DFT results

| Crystal | Space group | System | Method | Result |
|---|---|---|---|---|
| stoiberite (Cu5V2O10) | - | - | r²SCAN+U with independent particles and r²SCAN+U's gap | ion-clamped dielectric constant within the independent-particle approximation (IPA) 5.67; abs. coeff. (589 nm) 3.89 per μm; photovoltaic efficiency limit for an absorber thickness of 50 nm 9.7 % |
| InGa3N4 | Pmn21, #31 | (100) slab | DFT-r2SCAN | specific surface energy 1.78 J/m2 |